Calculated properties

## Co1 Mo1 Ti1 W1 (Imm2, No. 44)
DFT (r2SCAN) results
cell volume per atom: 14.8 Å³/atom